First-principles data

r2SCAN+rVV10 predicts that PSbZn [P3m1] has a calculated band gap of 0.00 eV.